DFT results

rev-vdW-DF2 gives MoOCl4 adsorbed on Si-terminated Mo3Si(110) precovered with 7.4 Cl per nm² (1.35 nm² cell) (remark: the layer rearranges into a higher form than its reference, and a lower one may exist) a shortest bond from adsorbate Cl to surface Mo of 2.50 Å, a shortest bond from adsorbate Cl to surface Si of 2.31 Å, a longest Mo-Cl bond length within the adsorbate of 2.45 Å and a Mo-O bond length within the adsorbate of 1.66 Å.